Simulation summary

Q: What does r2SCAN+rVV10 give for C1 Mg1 N2 [C2/m]?
A: The heat of formation is -0.75 eV/atom.
As measured, C1 Mg1 N2 (R-3m) has a formation enthalpy of -60.3 kcal/mol (298 K).

Task: estimate the r2SCAN meta-GGA result for TiTaCr [C2/c].
Answer: total magnetic moment per atom 0.00 μB per atom

Q: What does r2SCAN meta-GGA give for Pt2FeAl [I4/mmm] (remark: the crystal is unstable)?
A: The energy released in the reaction with solid sulfur is 1.19 eV per S atom.

Task: estimate the r2SCAN meta-GGA result for Ca3LaMnBi5 [P4mm].
Answer: largest local moment 4.11 μ_B, magnetisation μ_0M 0.02 T, unsigned degree of spin polarisation at E_F 6 % and energy of the lowest non-ferromagnetic order relative to the ferromagnetic state -76 meV per magnetic atom

Task: estimate the r2SCAN+U result for Mg3 O4 V1 [I4₁32].
Answer: stabilisation energy of spiral magnetic order with respect to the lowest-energy collinear order 0.0 meV per magnetic atom, fractional lowering of the spin-twist energy by competing exchange 5 %, departure from collinearity between the closest mutually rotated neighbouring moments in the spiral 0.00 deg and twist rate of the spin spiral 0 ° per nm

Task: estimate the r2SCAN meta-GGA result for Cu3RuO4 [C2/m] (remark: the magnetic order is undecided).
Answer: total magnetic moment per atom 0.00 μB per atom

Task: estimate the r2SCAN+U result for Ba1 Co2 Ge1 O6 [I4/mmm].
Answer: volumetric mass density 5.17 g/cm³ and decomposition energy ΔE_d (compound minus competing phases) 275 meV/atom

Q: What does r2SCAN+rVV10 give for Ga1 Sc1 Se1 Te2 [P2₁/c]?
A: The V/N is 29.2 Å³/atom.

Task: estimate the r2SCAN meta-GGA result for Ru2 Sb2 Sr1 [I4/mmm].
Answer: total magnetic moment per atom 0.00 μB per atom

Q: What does r2SCAN meta-GGA give for the (113) surface of TiNi9Si2 [P4/mmm] (no spin)?
A: The surface energy σ is 2.23 J/m².

Task: estimate the r2SCAN meta-GGA result for O4 Ru2 Sr1 [I4₁/amd].
Answer: volumetric mass density 5.73 g/cm³, decomposition energy ΔE_d (compound minus competing phases) 78 meV/atom and cohesive energy 5.32 eV/atom

Q: What does PBEsol+DMFT at 600 K with a fixed double counting give for In2 S6 Ti2 V1 [P3̄1m] (double counting: fixed, bands: pbesol, kelvin: 600)?
A: The percentage of magnetic-ion-derived states at the poorer edge of the DMFT gap E_g, reported as 0 if E_g is zero or set by a wide band is 0.00 %.

Task: estimate the r2SCAN+rVV10 result for As4 Ga5 P1 [P6₃/mmc].
Answer: largest local moment 0.23 μ_B, magnetisation μ_0M 0.00 T, unsigned degree of spin polarisation at E_F 0.00 % and energy of the lowest non-ferromagnetic order relative to the ferromagnetic state -12 meV per magnetic atom

Task: estimate the r2SCAN meta-GGA result for VCrMn4Ge2C2 [Amm2] (remark: the magnetic order is undecided).
Answer: total magnetic moment per atom 1.30 μB per atom

Task: estimate the r2SCAN meta-GGA result for Cu4 Si3 [R3̄m].
Answer: volumetric mass density 5.57 g/cm³, decomposition energy ΔE_d (compound minus competing phases) 68 meV/atom, cohesive energy 4.22 eV/atom and density of states at the Fermi energy 0.17 per eV per atom

Q: What does r2SCAN meta-GGA give for B4 Nb1 O3 Sc4 [P3̄m1]?
A: The G-modulus is 163 GPa and the Young's modulus is 388 GPa.